Calculated properties

a BaNd₂O₅Zn(213) slab in I4/mcm was studied in r²SCAN, where its surface energy equals 1.17 J/m².
The (130) surface of Pd3Ge2 in Cmcm was studied in r2SCAN+rVV10, where its surface energy equals 1.26 J/m².
Within r²SCAN, a Hf₂OZr(110) slab in Cmmm is found to have a surface energy of 2.13 J/m².
an AlAs₄In₃(110) slab in P4̄3m was studied in r2SCAN+rVV10, where its surface energy equals 0.75 J/m².